| crystal | symmetry | system | functional | remark | result |
|---|---|---|---|---|---|
| monoclinic ZrO2 | P2_1/c | complex of calcium substituting for zirconium and silicon substituting for zirconium | PBE0 | the host may rearrange around Ca_Zr–Si_Zr(0) | transition level above valence band (0/-2) 1.94 eV |
| K4ZnAs2 | R-3m | potassium antisite on the zinc site | r2SCAN+rVV10 with HSE06 band edges | - | transition level above valence band (+2/+1) 0.45 eV; transition level below conduction band (+2/+1) 0.98 eV; transition level above valence band (+1/0) 1.09 eV; transition level below conduction band (+1/0) 0.34 eV |